Calculated properties

- combined attack of HF and H<sub>3</sub>O⁺ on a GeH(SiH<sub>3</sub>)(OH)-SiH<sub>3</sub> cluster representing SiGe with Ge–Si bond rupture in aqueous medium, 3 additional explicit water molecules, 1 M preassociated etchant, direct pathway without adduct formation: PBE0-D3(BJ)/SMD//B3LYP-D4 (remark: this method missed its lab check; the change with temperature is unreliable; ωB97M-V's barriers for Ge and SiGe are far above those from measured etch rates) log10 of the Eyring rate constant per bond (s⁻¹) at 80 °C and 1 M preassociated etchant -11.3
- cleavage of the Ge–H bond in the GeH(SiH<sub>3</sub>)(OH)–H cluster model of SiGe by OH⁻ in aqueous solution, plus 3 explicit H2O, etchant conc. 1 M, proceeding associatively: DLPNO-CCSD(T)/CBS//B3LYP-D4 plus ωB97M-V/SMD solvation (remark: this method missed its lab check; rough, as its top isn't a saddle; ωB97M-V's barriers for Ge and SiGe are far above those from measured etch rates) decadic logarithm of the Eyring–Polanyi rate per bond in s⁻¹ at 25 °C with etchant at 1 mol dm⁻³ -6.2
- aqueous-phase hydrolysis of the Hf-O linkage by H<sub>3</sub>O⁺ in the Hf(OH)<sub>3</sub>-OHf(OH)<sub>3</sub> cluster representing HfO<sub>2</sub>, extra explicit H2O: 6, etchant: 1 mol/L, reaction type: hydrolysis: r2SCAN-D4/SMD//B3LYP-D4 (remark: this method missed its lab check; the change with temperature is unreliable; the metal has fewer neighbors than in many solids, so may react far more easily than its film; the metal may hold too few waters; ωB97M-V's barriers on metals are below measured ones; forms with a further bridge, which can be much lower, were left out) decadic logarithm of the Eyring–Polanyi rate per bond in s⁻¹ at 80 °C with etchant at 1 mol dm⁻³ 4.2, decadic logarithm of the Eyring–Polanyi rate per bond in s⁻¹ at 160 °C with etchant at 1 mol dm⁻³ 5.8
- Ge(GeH<sub>3</sub>)(OH)<sub>2</sub>-GeH<sub>3</sub> + HF reaction in water (Ge-Ge cleavage, Ge cluster model), microsolvated with 1 extra H2O, 1 mol·L⁻¹ etchant, adduct-free direct route: PBE0-D3(BJ)/SMD//B3LYP-D4 (remark: this method missed its lab check; the change with temperature is unreliable; ωB97M-V's barriers for Ge and SiGe are far above those from measured etch rates) decadic logarithm of the Eyring–Polanyi rate per bond in s⁻¹ at 80 °C with etchant at 1 mol dm⁻³ -14.7
- aqueous cleavage of the Ti-O bond of Ti(OH)<sub>3</sub>-OSi(OH)<sub>3</sub> (a cluster model of a silicate of Ti) by acid hydrolysis with H<sub>3</sub>O⁺, extra explicit H2O: 3, etchant: 1 mol/L, reaction type: hydrolysis: ωB97M-V/C-PCM//B3LYP-D4 (remark: this method missed its lab check; the change with temperature is unreliable; the metal has fewer neighbors than in many solids, so may react far more easily than its film; the metal may hold too few waters; ωB97M-V's barriers on metals are below measured ones; forms with a further bridge, which can be much lower, were left out) decadic logarithm of the Eyring–Polanyi rate per bond in s⁻¹ at 80 °C with etchant at 1 mol dm⁻³ 6.2, decadic logarithm of the Eyring–Polanyi rate per bond in s⁻¹ at 160 °C with etchant at 1 mol dm⁻³ 5.7
- the aqueous oxidation of the Ge-Si bond of Ge(SiH3)(OH)2-SiH3 (a cluster model of SiGe) by HO2⁻, 2 further explicit waters, etchant at 1 mol/L, multistep oxidation: r2SCAN-D4/SMD//B3LYP-D4 (remark: this method missed its lab check; the change with temperature is unreliable; ωB97M-V's barriers for Ge and SiGe are far above those from measured etch rates) decadic logarithm of the Eyring–Polanyi rate per bond in s⁻¹ at 80 °C with etchant at 1 mol dm⁻³ 8.6
- the aqueous oxidation of the Si-H bond of SiH-H on an edge of a ten-atom cage cut from silicon and capped with H, as on a (100) face (a cluster model of silicon) by H2O2 with HF, 3 further explicit waters, etchant at 1 mol/L, its parts already together, one-step oxidation: PBE0-D3(BJ)/SMD//B3LYP-D4 (remark: this method missed its lab check; the change with temperature is unreliable) log10 of the Eyring rate constant per bond (s⁻¹) at 80 °C and 1 M preassociated etchant -6.8
- aqueous reaction of HF<sub>2</sub>⁻ and NH<sub>4</sub>⁺ with Si(OH)F<sub>2</sub>-NHSiH<sub>3</sub> (a model cluster for Si3N4) that breaks the Si–N bond, microsolvated by 3 additional H2O, c(preassociated etchant) = 1 mol/L, associative path: LC-ωPBE-D3(BJ)/SMD//B3LYP-D4 (remark: this method missed its lab check; the change with temperature is unreliable; ωB97M-V's Si-N barriers are far below those from measured etch rates) log10 of the Eyring rate constant per bond (s⁻¹) at 80 °C and 1 M preassociated etchant 6.3
- hydrolysis of the Si–N bond in the SiCN cluster model SiF<sub>3</sub>-N(CH<sub>3</sub>)<sub>2</sub> by H2O in aqueous solution, associative mechanism, in pure water, 3 extra water molecules treated explicitly: PBE0-D3(BJ)/SMD//B3LYP-D4 (remark: this method missed its lab check; the change with temperature is unreliable; ωB97M-V's Si-N barriers are far below those from measured etch rates) log10 of the pseudo-first-order Eyring rate constant per bond in s⁻¹ at 80 °C in pure water 4.9, log10 of the pseudo-first-order Eyring rate constant per bond in s⁻¹ at 160 °C in pure water 5.0
- the aqueous cleavage of the B-N bond of B(NH2)2-NHB(NH2)2 (a cluster model of boron nitride) by water, 3 further explicit waters, in pure water, associative path: LC-ωPBE-D3(BJ)/SMD//B3LYP-D4 (remark: this method missed its lab check; the change with temperature is unreliable) log10 of the pseudo-first-order Eyring rate constant per bond in s⁻¹ at 80 °C in pure water -2.8, log10 of the pseudo-first-order Eyring rate constant per bond in s⁻¹ at 160 °C in pure water -1.5
- aqueous oxidation of the Si-H bond of Si-H on the dimer of a nine-atom cage cut from Si(100) and capped with H (a cluster model of silicon) by H2O2 with NH3, 3 more explicit waters, c(etchant) = 1 mol/L, etchant preassembled, oxidation in multiple steps: LC-ωPBE-D3(BJ)/SMD//B3LYP-D4 (remark: this method missed its lab check; the change with temperature is unreliable) log10 of the Eyring rate constant per bond (s⁻¹) at 80 °C and 1 M preassociated etchant -9.6
- Ti-O bond scission in Ti(OSiH<sub>3</sub>)<sub>2</sub>(OH)-OSiH<sub>3</sub> (Ti silicate cluster model) by H<sub>2</sub>O<sub>2</sub> in water without O-O bond cleavage, extra explicit waters: 3, etchant: 1 M, path: new group binds to the metal first: LC-ωPBE-D3(BJ)/SMD//B3LYP-D4 (remark: this method missed its lab check; the change with temperature is unreliable; the metal has fewer neighbors than in many solids, so may react far more easily than its film; the metal may hold too few waters; ωB97M-V's barriers on metals are below measured ones; forms with a further bridge, which can be much lower, were left out) decadic logarithm of the Eyring–Polanyi rate per bond in s⁻¹ at 80 °C with etchant at 1 mol dm⁻³ 3.9
- the aqueous cleavage of the Al-O bond of AlCl2(H2O)-OAl(OH)2(H2O) (a cluster model of Al2O3) by acid hydrolysis with H3O⁺, 3 further explicit waters, etchant at 1 mol/L, hydrolysis: ωB97M-V/C-PCM//B3LYP-D4 (remark: this method missed its lab check; the change with temperature is unreliable; the metal has fewer neighbors than in many solids, so may react far more easily than its film; the metal may hold too few waters; ωB97M-V's barriers on metals are below measured ones; forms with a further bridge, which can be much lower, were left out) decadic logarithm of the Eyring–Polanyi rate per bond in s⁻¹ at 80 °C with etchant at 1 mol dm⁻³ 8.4, decadic logarithm of the Eyring–Polanyi rate per bond in s⁻¹ at 160 °C with etchant at 1 mol dm⁻³ 9.4
- aqueous cleavage of the Si-O bond of Si(OH)2-O in the ring Si(OH)2O(SiH2O)3 (a cluster model of SiO2) by HF with HCl, microsolvated by 3 additional H2O, c(preassociated etchant) = 1 mol/L, associative path: ωB97M-V/C-PCM//B3LYP-D4 (remark: this method missed its lab check; the change with temperature is unreliable) log10 of the Eyring rate constant per bond (s⁻¹) at 80 °C and 1 M preassociated etchant 2.6
- the aqueous cleavage of the Ge-O bond of Ge(OH)3-OGe(OH)3 (a cluster model of GeO2) by H3PO4, 1 further explicit water, etchant at 1 mol/L, associative path: PBE0-D3(BJ)/SMD//B3LYP-D4 (remark: this method missed its lab check; the change with temperature is unreliable) decadic logarithm of the Eyring–Polanyi rate per bond in s⁻¹ at 80 °C with etchant at 1 mol dm⁻³ 6.0, decadic logarithm of the Eyring–Polanyi rate per bond in s⁻¹ at 160 °C with etchant at 1 mol dm⁻³ 5.7
- the aqueous cleavage of the Si-N bond of Si(NH2)2-NH in the ring Si(NH2)2NH(SiH2NH)3 (a cluster model of silicon nitride) by HF with H3O⁺, 3 further explicit waters, etchant at 1 mol/L, its parts already together, associative path: PBE0-D3(BJ)/SMD//B3LYP-D4 (remark: this method missed its lab check; the change with temperature is unreliable; another path, with a much lower barrier, may be taken instead; ωB97M-V's Si-N barriers are far below those from measured etch rates) log10 of the Eyring rate constant per bond (s⁻¹) at 80 °C and 1 M preassociated etchant 6.3
- attack of F⁻(aq) that cleaves the Sc–O linkage in Sc(OH)<sub>2</sub>(H<sub>2</sub>O)–OSi(OH)<sub>3</sub> (a molecular model of scandium silicate), extra explicit waters: 3, etchant: 1 M, path: new group binds to the metal first: ωB97M-V/C-PCM//B3LYP-D4 (remark: this method missed its lab check; the change with temperature is unreliable; the metal has fewer neighbors than in many solids, so may react far more easily than its film; the metal may hold too few waters; ωB97M-V's barriers on metals are below measured ones; forms with a further bridge, which can be much lower, were left out) decadic logarithm of the Eyring–Polanyi rate per bond in s⁻¹ at 80 °C with etchant at 1 mol dm⁻³ 5.8
- Si–N bond cleavage in the silicon nitride cluster model Si(NHSiH<sub>3</sub>)(NH<sub>2</sub>)<sub>2</sub>-NHSiH<sub>3</sub> by F⁻ with NH<sub>4</sub>⁺ in aqueous solution, microsolvated by 3 additional H2O, c(preassociated etchant) = 1 mol/L, associative path: ωB97M-V/C-PCM//B3LYP-D4 (remark: this method missed its lab check; the change with temperature is unreliable; probably overstates the barrier, as another protonated group would leave first; ωB97M-V's Si-N barriers are far below those from measured etch rates) log10 of the Eyring rate constant per bond (s⁻¹) at 80 °C and 1 M preassociated etchant 2.9
- the aqueous cleavage of the Si-H bond of SiH2(CH3)-H (a cluster model of hydrogen-rich SiC or SiCO) by water, 3 further explicit waters, in pure water, direct path with no adduct: LC-ωPBE-D3(BJ)/SMD//B3LYP-D4 (remark: this method missed its lab check; the change with temperature is unreliable) log10 of the pseudo-first-order Eyring rate constant per bond in s⁻¹ at 80 °C in pure water -8.5, log10 of the pseudo-first-order Eyring rate constant per bond in s⁻¹ at 160 °C in pure water -6.0
- oxidative attack of H<sub>2</sub>O<sub>2</sub> on the Si–Ge bond of the SiH<sub>2</sub>(GeH<sub>3</sub>)–GeH<sub>3</sub> cluster model of SiGe in water, 1 extra explicit H2O, etchant concentration 1 mol/L, one-step oxidative route: PBE0-D3(BJ)/SMD//B3LYP-D4 (remark: this method missed its lab check; the change with temperature is unreliable; ωB97M-V's barriers for Ge and SiGe are far above those from measured etch rates) decadic logarithm of the Eyring–Polanyi rate per bond in s⁻¹ at 80 °C with etchant at 1 mol dm⁻³ -9.5
- the aqueous cleavage of the Si-Cl bond of Si(SiH3)3-Cl (a cluster model of silicon after a halogen's etch) by OH⁻, 2 further explicit waters, etchant at 1 mol/L, direct path with no adduct: ωB97M-V/C-PCM//B3LYP-D4 (remark: this method missed its lab check; the change with temperature is unreliable; rough, as its top isn't a saddle) decadic logarithm of the Eyring–Polanyi rate per bond in s⁻¹ at 80 °C with etchant at 1 mol dm⁻³ 6.6
- the aqueous cleavage of the Si-O bond of Si(CH2Cl)(CH3)2-OSiH3 (a cluster model of a silylated oxide or low-k film) by acid hydrolysis with H3O⁺, 3 further explicit waters, etchant at 1 mol/L, direct path with no adduct: LC-ωPBE-D3(BJ)/SMD//B3LYP-D4 (remark: this method missed its lab check; the change with temperature is unreliable; probably too high, as the hydronium must stay beside the bond) decadic logarithm of the Eyring–Polanyi rate per bond in s⁻¹ at 80 °C with etchant at 1 mol dm⁻³ -3.1, decadic logarithm of the Eyring–Polanyi rate per bond in s⁻¹ at 160 °C with etchant at 1 mol dm⁻³ -1.5
- Si(NHSiH<sub>3</sub>)(NH<sub>2</sub>)<sub>2</sub>-NH<sub>2</sub> + 2 HF reaction in water (Si–N cleavage, silicon nitride cluster model), microsolvated by 3 additional H2O, c(preassociated etchant) = 1 mol/L, associative path: r2SCAN-D4/SMD//B3LYP-D4 (remark: this method missed its lab check; the change with temperature is unreliable; ωB97M-V's Si-N barriers are far below those from measured etch rates) log10 of the Eyring rate constant per bond (s⁻¹) at 80 °C and 1 M preassociated etchant 6.5
- Si–Si bond scission in SiF<sub>3</sub>-SiF<sub>3</sub> (Si cluster model) by aqueous HF<sub>2</sub>⁻, plus 3 explicit H2O, etchant conc. 1 M, proceeding associatively: r2SCAN-D4/SMD//B3LYP-D4 (remark: this method missed its lab check; the change with temperature is unreliable) decadic logarithm of the Eyring–Polanyi rate per bond in s⁻¹ at 80 °C with etchant at 1 mol dm⁻³ 5.4
- aqueous reaction of H<sub>3</sub>PO<sub>4</sub> with SiF<sub>3</sub>–NHSiH<sub>3</sub> (a molecular model of silicon nitride) to cleave the Si–N linkage, plus 6 explicit H2O, etchant conc. 1 M, proceeding associatively: ωB97M-V/C-PCM//B3LYP-D4 (remark: this method missed its lab check; the change with temperature is unreliable; ωB97M-V's Si-N barriers are far below those from measured etch rates) decadic logarithm of the Eyring–Polanyi rate per bond in s⁻¹ at 80 °C with etchant at 1 mol dm⁻³ 3.6, decadic logarithm of the Eyring–Polanyi rate per bond in s⁻¹ at 160 °C with etchant at 1 mol dm⁻³ 3.6
- the aqueous cleavage of the B-O bond of BF2-OSi(OH)3 (a cluster model of borosilicate glass) by H3PO4, 3 further explicit waters, etchant at 1 mol/L, associative path: ωB97M-V/C-PCM//B3LYP-D4 (remark: this method missed its lab check; rough, as its top isn't a saddle) decadic logarithm of the Eyring–Polanyi rate per bond in s⁻¹ at 25 °C with etchant at 1 mol dm⁻³ -0.9
- Ge–O bond breaking by H<sub>3</sub>PO<sub>4</sub>(aq) in the oxide of SiGe modeled as a Ge(OH)<sub>3</sub>-OSiH<sub>3</sub> cluster, no added explicit waters, c(etchant) = 1 mol dm⁻³, via an associative pathway: r2SCAN-D4/SMD//B3LYP-D4 (remark: this method missed its lab check; the change with temperature is unreliable) decadic logarithm of the Eyring–Polanyi rate per bond in s⁻¹ at 80 °C with etchant at 1 mol dm⁻³ 6.1, decadic logarithm of the Eyring–Polanyi rate per bond in s⁻¹ at 160 °C with etchant at 1 mol dm⁻³ 5.6
- hydrolysis of the Al–N bond in the AlN cluster model AlF<sub>2</sub>(H<sub>2</sub>O)-NHAl(OH)<sub>2</sub>(H<sub>2</sub>O) by H2O in aqueous solution, +3 explicit H2O, pure H2O, hydrolysis: ωB97M-V/C-PCM//B3LYP-D4 (remark: this method missed its lab check; the change with temperature is unreliable; the metal has fewer neighbors than in many solids, so may react far more easily than its film; the metal may hold too few waters; ωB97M-V's barriers on metals are below measured ones; forms with a further bridge, which can be much lower, were left out) log10 of the pseudo-first-order Eyring rate constant per bond in s⁻¹ at 80 °C in pure water 4.8, log10 of the pseudo-first-order Eyring rate constant per bond in s⁻¹ at 160 °C in pure water 6.3
- reaction in which HF, acting with the H<sub>3</sub>O⁺ cation, splits the Al–O bond of Al(OH)<sub>2</sub>(H<sub>2</sub>O)–OSi(OH)<sub>3</sub> (a cluster model of aluminum silicate) in water, 3 additional explicit water molecules, 1 M preassociated etchant, incoming ligand binds to the metal first: ωB97M-V/C-PCM//B3LYP-D4 (remark: this method missed its lab check; the metal has fewer neighbors than in many solids, so may react far more easily than its film; the metal may hold too few waters; ωB97M-V's barriers on metals are below measured ones; forms with a further bridge, which can be much lower, were left out) log10 of the Eyring rate constant per bond (s⁻¹) at 25 °C and 1 M preassociated etchant -1.7
- aqueous HF + H<sub>3</sub>O⁺ attack breaking the Si-O bond of Si(CH<sub>2</sub>NH<sub>2</sub>)(OH)<sub>2</sub>-OSiH<sub>3</sub> (cluster model of a low-k dielectric film or a silane monolayer), microsolvated by 3 additional H2O, c(preassociated etchant) = 1 mol/L, associative path: PBE0-D3(BJ)/SMD//B3LYP-D4 (remark: this method missed its lab check; the change with temperature is unreliable) log10 of the Eyring rate constant per bond (s⁻¹) at 80 °C and 1 M preassociated etchant 8.5
- aqueous hydrolysis of the Si–N bond in the silicon nitride cluster model Si(NHSiH<sub>3</sub>)<sub>2</sub>(OH)–NHSiH<sub>3</sub>, assisted by acetic acid, plus 3 explicit H2O, etchant conc. 1 M, proceeding associatively: r2SCAN-D4/SMD//B3LYP-D4 (remark: this method missed its lab check; the change with temperature is unreliable; ωB97M-V's Si-N barriers are far below those from measured etch rates) decadic logarithm of the Eyring–Polanyi rate per bond in s⁻¹ at 80 °C with etchant at 1 mol dm⁻³ 2.8
- Ga-O bond breaking by H<sub>2</sub>O<sub>2</sub>(aq), without O-O scission, in Ga<sub>2</sub>O<sub>3</sub> modeled as a GaF<sub>2</sub>(H<sub>2</sub>O)-OGa(OH)<sub>2</sub>(H<sub>2</sub>O) cluster, extra explicit waters: 3, etchant: 1 M, path: new group binds to the metal first: LC-ωPBE-D3(BJ)/SMD//B3LYP-D4 (remark: this method missed its lab check; the metal has fewer neighbors than in many solids, so may react far more easily than its film; the metal may hold too few waters; ωB97M-V's barriers on metals are below measured ones; forms with a further bridge, which can be much lower, were left out) decadic logarithm of the Eyring–Polanyi rate per bond in s⁻¹ at 25 °C with etchant at 1 mol dm⁻³ 4.5